- rutile TiO<sub>2</sub> with 1 Ti replaced by Gd and 1 by Ta in a supercell of 16 formula units, minimum-energy configuration among those examined, no residual stress, sp. gr. Cm, rutile parent-cell axes (a ≤ b): GGA-PBEsol (remark: not checked against measurements; the rutile cell can't hold a distortion that may lower it; functionals disagree on how polar it is; the cell is polar, so this may be a frozen ferroelectric's response; undoped rutile TiO2 comes out much too soft; includes local shifts around the defects) ionic polarization from formal charges 14.3 μC/cm²
- rutile TiO2 with 2 Al for Ti and 1 Mo for Ti in 16 formula units, lowest arrangement found, stress-free, space group Cm, the ideal rutile cell's axes a ≤ b: r²SCAN+rVV10 (remark: not checked against measurements; functionals disagree on whether it's polar; the cell is polar, so this may be a frozen ferroelectric's response; undoped rutile TiO2 comes out much too soft; includes local shifts around the defects) ionic polarization from formal charges 6.3 μC/cm²
- a (111) superlattice of perovskite SrZrO3 and BaZrO3, 1 and 1 cation planes in turn, stress-free, space group Pmn21, pseudocubic axes a ≤ b ≤ c: r²SCAN+rVV10 (remark: not checked against measurements; the cell is polar, so this may be a frozen ferroelectric's response) ionic polarization from formal charges 2.7 μC/cm²
- Al-substituted perovskite SrZrO<sub>3</sub> (1 Al_Zr + 1 H_i per 8 f.u.), lowest-energy configuration found, zero stress, space group P1, pseudocubic axes with a ≤ b ≤ c: r²SCAN+rVV10 (remark: not checked against measurements; the cell is polar, so this may be a frozen ferroelectric's response; includes local shifts around the defects) ionic polarization from formal charges 1.1 μC/cm²